Formula, Space group, Case, Method, "Near-Fermi-level density of states (DOS, window half-width ≈ 0.4 eV) [states/eV per atom]"
Sn2S2SeTe, P3m1, "neutral interstitial H, periodic cell with 36 atoms", optB88-vdW, 0.302